{"compound": "Ni5RuSi6", "space_group": "#25", "method": "WC", "average volume per atom [Å³/atom]": 11.7}
{"compound": "AsP3Pd2Sr", "space_group": "#44", "system": "(010) biaxial strain, ε = -1.6%", "method": "HSE", "average volume per atom [Å³/atom]": 19.7}
{"compound": "C2Cr3MoNb", "space_group": "#8", "system": "+1% uniaxial strain parallel to [001]", "method": "r²SCAN", "average volume per atom [Å³/atom]": 10.8}
{"compound": "Hg2Mg2S5Sn", "space_group": "#160", "system": "4 GPa", "method": "BEEF-vdW", "average volume per atom [Å³/atom]": 20.1}